First-principles data

Within r2SCAN+rVV10, WAg2S4 in I-42m (+1% uniaxial strain along [100]) (remark: without LO-TO splitting) is found to have a highest zone-center phonon of 452 cm-1.

Within r2SCAN+D3(BJ), Zr3S3Se2Te in P3m1 (-0.8% biaxial strain in the (0001) plane) (remark: without LO-TO splitting) is found to have a highest zone-center phonon of 337 cm-1.

AlGa2NAs2 in I-4m2 (at 10 GPa) was studied in r²SCAN (remark: without LO-TO splitting), where its highest zone-center phonon equals 515 cm-1.

GaCoRuTi in F-43m was studied in HSE06 (remark: without LO-TO splitting), where its highest zone-center phonon equals 274 cm-1.

Within PBEsol, GaMg3 in Pm-3m (remark: without LO-TO splitting) is found to have a highest zone-center phonon of 275 cm-1.

Within SevenNet-l3i5 (machine-learned potential), Cd3SeC3 in P-6m2 (remark: without LO-TO splitting) is found to have a highest zone-center phonon of 1632 cm-1.

Within r2SCAN+D3(BJ), Sn3TiS3Se5 in P3m1 (remark: without LO-TO splitting) is found to have a highest zone-center phonon of 337 cm-1.

Within PET-OMAD-S (machine-learned potential), TiNbC2 in Pmmn (remark: without LO-TO splitting) is found to have a highest zone-center phonon of 649 cm-1.

Within PBEsol, Nb2PtAl3 in Cmmm (+1% biaxial strain in the (001) plane) (remark: without LO-TO splitting) is found to have a highest zone-center phonon of 340 cm-1.

HgZn4O5 in I4/m was studied in r²SCAN (remark: without LO-TO splitting), where its highest zone-center phonon equals 565 cm-1.

MnFe2Co3 in P4/mmm (-2.4% biaxial strain in the (110) plane) was studied in MEAM (force field) (remark: without LO-TO splitting), where its highest zone-center phonon equals 319 cm-1.

AlIn3P3Sb in R3m was studied in PET-OMAD-S (machine-learned potential) (remark: without LO-TO splitting), where its highest zone-center phonon equals 372 cm-1.

Within r²SCAN, Mg4GeSe3S2 in Cm (remark: without LO-TO splitting) is found to have a highest zone-center phonon of 264 cm-1.

Within PBEsol, BaGeSb in P-6m2 (remark: without LO-TO splitting) is found to have a highest zone-center phonon of 153 cm-1.

Within r2SCAN+D3(BJ), Ta3S2 in I4/mmm (remark: without LO-TO splitting) is found to have a highest zone-center phonon of 317 cm-1.

Within HSE06, AuYTe2 in R-3m (remark: without LO-TO splitting) is found to have a highest zone-center phonon of 208 cm-1.